4H-SiC (P63mc) with Ga on 2.08% of the Si sites (1.0×10²¹ cm⁻³), periodic array of neutral dopants, site beside 4 C (hexagonal), at the undoped r2SCAN lattice, site symmetry 3m, no spin-orbit coupling by HSE06 on r2SCAN geometries (remark: not checked against measurements; another form is close in energy, and other methods may prefer it) → shift of the valence band edge on doping (aligned at the host's cores) 0.149 eV, spectral weight kept by the valence band edge 91 %, share of the valence band edge on Ga 2.9 %, shift of the conduction band edge on doping (aligned at the host's cores) 0.080 eV, spectral weight kept by the conduction band edge 99 %, share of the conduction band edge on Ga 0.7 %
gas-phase negative ion formation via e⁻ + CH2FCHF2 → CHF2CHF + H⁻, parent molecule: 1,1,2-trifluoroethane by ωB97M-V//ωB97X-D3(BJ) (remark: not checked against measurements) → thermochemical threshold energy at 0 K 3.50 eV